GeMgN₂ (R3m), +1% [0001] uniaxial strain / PET-MAD-S 1.6 (machine-learned potential) / softest optical mode frequency at q = 0 (negative if unstable) 170.0 cm-1 / direction-averaged lattice contribution to the thermal conductivity at 300 K 51.42 W/m·K / phonon thermal conductivity κ_ph in the plane normal to c at 300 K 56.84 W/m·K / lattice thermal conductivity parallel to c (300 K) 40.57 W/m·K / mean κ_lat of the monoisotopic crystal at T = 300 K 58.26 W/m·K
FeGe₂Mn₃Ni₂ (Fmmm) / r²SCAN / average distance d_avg from Fe to the 12 nearest atoms 2.593 angstrom
AuC₂K (P4/mmm) / SCAN (remark: doubtful: it includes the strain energy of another functional's geometry) / ΔE_f 0.1 eV per atom
CoCu₂Se₄Si (Fmm2) / HSE06 (remark: doubtful) / theoretical E_g 1.6 eV
ZrGeO4 (I41/amd) / r2SCAN+D3(BJ) / low-frequency dielectric constant 14
BrCl₃KNa₂Tl (Pm), biaxial ε_∥ = -1.5%, (001) plane / CAM-B3LYP / volume per atom 28 Å^3/atom
AgV₂ (Fmmm) / HSE06 / softest optical mode frequency at q = 0 (negative if unstable) 58.39 cm-1
Al₂O₆SrTi (R3̄) / GGA-PBEsol / second-order elastic constant C33 194.2 GPa / second-order elastic constant C44 31.37 GPa / VRH Poisson's ratio 0.277 / v_L (polycrystal) 7.401 km s⁻¹ / aggregate shear-wave velocity V_S 4.110 km s⁻¹ / Debye temperature derived from elastic moduli 587.2 K
CuIr₂Y₂ (Immm), -3% [010] uniaxial strain / HSE06 / theoretical E_g 0.0 eV
AlFe₂Si (P4/mmm) / MACE-MPA-0 (machine-learned potential) / Hill-averaged shear modulus G_H 129.3 GPa / E_VRH 325.7 GPa / second-order elastic constant C11 367.4 GPa / second-order elastic constant C12 151.5 GPa / second-order elastic constant C13 159.6 GPa / second-order elastic constant C33 356.1 GPa
beta1-Ni₃Si, [110], [001] shear strain component = +2.25% / BEEF-vdW / softest optical mode frequency at q = 0 (negative if unstable) 185.4 cm-1
Hg₃Se₇Zn₄ (I4̄m2) / TASK / theoretical smallest valence-to-conduction band gap at the same k-point 1.142 eV